DFT results

1. Ga_Pd in Pd(111) (site depth 4.5 Å): r²SCAN+rVV10 on rescaled rev-vdW-DF2 geometries (remark: the same calculation in rev-vdW-DF2 missed its lab check on pure metals) Ga-on-Pd defect formation energy E_f (chemical potentials: gas-phase GaH3 − 3/2 H2 for Ga, elemental solid for Pd) -3.77 eV